crystal, space group, system, functional, remark, result
rutile SnO2, P42/mnm, "interstitial Au, in the growth that favours it most, with chemical potentials relative to the elements of 0 eV for Au", r2SCAN with HSE06 band edges, a lower state may be missing; not checked against measurements, formation energy at the VBM for charge state +2 1.60 eV; formation energy at the VBM for charge state +1 3.21 eV; midgap formation energy 4.45 eV
O2 as a molecular interstitial in a low-density model of amorphous InGaZnO4 at 5.53 g/cm³, -, "at a site beside a void where it rests at charge 0 as a triplet O2 molecule, with O bonded to no metal, and O bonded to no metal, Fermi level at the conduction band minimum, against O2 gas", r²SCAN, "a learned potential made the glass; not checked against measurements, and a related check on crystals missed; without dispersion; one site in one model; in a larger cell the conduction band may take its electrons; includes a lasting rearrangement of the glass", defect formation energy E^f[X^q] for q = -2 0.00 eV
"cerium-doped Hf0.5Zr0.5O2, antipolar orthorhombic phase (Pbca), dopant concentration 6.25% of cation sites", -, "clamped to the polar phase's (001) plane at -1% biaxial strain, in its own lowest orientation, one quasi-random Hf15Zr15Ce2O64 cell", r2SCAN+rVV10, not checked against measurements, ΔE relative to the polar Pca2_1 film -17.8 meV per formula unit
decomposition of surface-bound CH3Cl to surface-bound CH3 and chlorine adatom on Ir(111), -, -, rev-vdW-DF2, "this method missed its lab check; a stray imaginary mode, so a lower structure may lie near; the program warned about an electronic state", "E_TS − E_IS, with the adsorbed reactant as initial state 1.12 eV; apparent activation barrier, referenced to the gas-phase reactant 0.54 eV"
superlattice of alternating rutile TiO2 and SiO2 layers in the (100) orientation, -, "2 and 1 cation planes in turn, stress-free, space group Pnnm", HSE06 on r2SCAN+rVV10 geometries, not checked against measurements, calculated bandgap energy 3.29 eV
ligand-exchange intermediate for RhCl(CO)2(g) + AlH(CH3)2(g) → RhH(CO)2(g) + Al(CH3)2Cl(g), -, "singlet, with both the old and the new bonds", ωB97X-D3(BJ), -, Rh-Cl bond length (bond that breaks during the reaction) 2.39 Å; Mayer bond order of the Rh–Cl bond broken in the reaction 0.47; Al-H bond length (bond that breaks during the reaction) 1.78 Å; Mayer bond order of the Al–H bond broken in the reaction 0.37; d(Rh–H) for the bond formed by the reaction 1.68 Å; Rh-H MBO (bond formed on reaction) 0.52
CH2-bridged OSG (SiCOH) with CH2 at 25% of the bridging sites (modeled as Si32C16O48H32), -, "reaction Si-O + HF → Si-F + H-O of one molecule with one Si-O bond, lowest found in a search over such bonds", rev-vdW-DF2 on r2SCAN+rVV10 geometries, "barely checked against measurements; the glass is a bond-switching model; probably about 0.2 eV too low, to judge by coupled cluster on molecules", relative TS energy ΔE_TS (w.r.t. the gas-phase reactant and guest-free glass) 0.41 eV
P + V system (two neutral atoms in free space), -, "lowest electronic state found, relative to the separate atoms", scalar-relativistic MP2, not checked against measurements, potential energy of interaction with the atoms 0.15 Å apart 11775.4 eV; potential energy of interaction with the atoms 0.2 Å apart 6743.9 eV; potential energy of interaction with the atoms 0.25 Å apart 4306.0 eV; potential energy of interaction with the atoms 0.3 Å apart 2894.2 eV; potential energy of interaction with the atoms 0.35 Å apart 1965.8 eV; potential energy of interaction with the atoms 0.4 Å apart 1378.9 eV
Nb, Im-3m, "free-standing 1.09 nm diameter [110] nanowire, 24 atoms per repeat", PBEsol on rescaled r2SCAN geometries, this method missed its lab check on elements' work functions, electron work function 3.68 eV
Co–ligand bond scission in Co(CH3N(CH3)CH2CHN(CH3)CH3)Cl2* giving CoCl2* + CH3N(CH3)CH2CHN(CH3)CH3* over Si-terminated CoSi2(111), -, -, rev-vdW-DF2, "this method missed its lab check; a bond is so stretched that an adsorbate may be little more than its pieces; the barrier may be far too high, as the path may not begin at the reactant's lowest pose; no saddle was found on the path", "barrier along the proposed path, relative to the adsorbed reactant 0.68 eV"
clean Cu(111), -, "reaction SiMe3(OMe) → C4H11OSi* + H* (by C-H scission; SiMe3(OMe) = methoxytrimethylsilane), 0.88 nm² cell", r2SCAN+rVV10, -, atoms-in-molecules (AIM) charge of the reacting Cu atom at the transition state 0.17 e; atoms-in-molecules (AIM) charge of the reacting C atom at the transition state -0.97 e; atoms-in-molecules (AIM) charge of the reacting H atom at the transition state -0.10 e
α-In2Se3-type monolayer of Ga2Se3 in its polar form, -, "the polar form is taken with its fourfold metal below and sixfold above, doped by two symmetric gates, carriers at 300 K, atoms held fixed", PBEsol with spin-orbit coupling, not checked against measurements; rough if the carriers fill a light pocket, Fermi level relative to the valence band maximum at a hole density of 10×10¹³ cm⁻² -65 meV; Fermi level relative to the valence band maximum at a hole density of 3×10¹³ cm⁻² -4 meV; Fermi level relative to the valence band maximum at a hole density of 1×10¹³ cm⁻² 33 meV; Fermi-level offset E_F − E_c at an n-type sheet carrier concentration of 1×10¹³ cm⁻² 80 meV; Fermi-level offset E_F − E_c at an n-type sheet carrier concentration of 3×10¹³ cm⁻² 139 meV
bare (110)-oriented In0.5Ga0.5As substrate, -, "etch step HCl(g) → Cl (on 1 Ga) + H (on 1 As) (HCl splitting its H-Cl bond, starting over Ga and As), 1.46 nm² cell", r2SCAN+rVV10, "its k-points omit Γ, so the gap may be too wide; the alloy is an ordered stand-in", "E_HOMO (slab, before reaction, vs. vacuum) -5.39 eV; pre-reaction lowest unoccupied energy level of the slab with respect to vacuum -3.75 eV"
pristine InP(110), -, "reaction PH2C(CH3)3(g) → PHC(CH3)3* + H* (dissociative adsorption; PHC(CH3)3 goes to the In atom and H to the P atom) at two bonded surface atoms (bare In and bare P), 1.47 nm² cell", RPBE//r2SCAN+rVV10, r2SCAN+rVV10 missed its lab check on barriers, activation energy from the adsorbed state 1.20 eV; transition-state energy relative to the separated reactants 0.93 eV; backward energy barrier 0.97 eV
BH2N(C(CH3)(NCH3))(CH3) adsorbed on Co(0001), -, -, optB88-vdW//rev-vdW-DF2, the same calculation in rev-vdW-DF2 missed its lab check, "ΔE_ads (negative for stable adsorption) -2.33 eV; E_f (vs. BH3(g), NH3(g), CH4(g), H2(g)) 0.75 eV"
decomposition of adsorbed Rh(CO)4 to adsorbed Rh(CO)3 and CO over the rhodium (111) surface with 4.0 preadsorbed CO per square nanometer, -, 1.01 nm² cell, rev-vdW-DF2, this method puts whole depositions too far uphill; a ligand is bound by another atom than usual, "energy change of the surface reaction, each species adsorbed on its own -0.50 eV"